First-principles data

When the aqueous cleavage of the Si-Cl bond of SiH(SiH3)2-Cl (a cluster model of silicon after a halogen's etch) by HF2⁻ (3 further explicit waters, etchant at 1 mol/L, associative path) is calculated with ωB97M-V/SMD//B3LYP-D4 (remark: this method missed its lab check; the change with temperature is unreliable; rough, as its top isn't a saddle), the Gibbs energy barrier at 80 °C (largest rise from the reactants or any minimum reached first) is 37.0 kJ/mol and the log10 of the Eyring rate per bond in s⁻¹ (80 °C, 1 mol/L of etchant) is 7.4.

When the aqueous cleavage of the Si-N bond of Si(NH2)3-N(CH3)SiH3 (a cluster model of SiCN) by HF2⁻ (3 further explicit waters, etchant at 1 mol/L, associative path) is calculated with ωB97M-V/C-PCM//B3LYP-D4 (remark: this method missed its lab check), the Gibbs energy of the product complex relative to the separated reactants (25 °C) is -5.6 kJ/mol.

When the band of the torsion of CH3 bonded to N (the lower in wavenumber of 2 such; one mode per cell) at the reacting site after the step N-H* + HfCp(NMe2)3 → N-Hf(C5H5)(NMe2)2* + HNMe2 on β-phase Si3N4 (0001) surface with areal densities of 6.0 NH2/nm² and 6.0 NH/nm² (computational cell 1.5 nm² in area) is calculated with r2SCAN+rVV10 (remark: such values missed their lab check in r2SCAN+rVV10; the product may have lower forms; less sure, as it couples to atoms that were held), the harmonic wavenumber is 308 cm-1 and the harmonic wavenumber with D in place of H is 224 cm-1.

When the gas-phase dissociation IrCp(CO)(N2) → IrCp(CO) + N2 is calculated with B2GP-PLYP-D3(BJ)//ωB97X-D3(BJ) (remark: not checked against measurements; a ground state's spin is unsure), the bond dissociation energy at 0 K is 1.65 eV.